Calculated properties

r2SCAN run on Na2BeTiS4 (I-4) finished: electron effective mass = 2.10 m_e
r2SCAN+rVV10 run on francium chloride FrCl3 (Pnma) finished: electron effective mass = 19.00 m_e
r2SCAN run on BaHfF6 (Fm-3m) finished: electron effective mass = 0.67 m_e
r2SCAN+rVV10 run on rubidium copper magnesium bromide Rb3CuMg2Br9 (C2/m) finished: electron effective mass = 1.70 m_e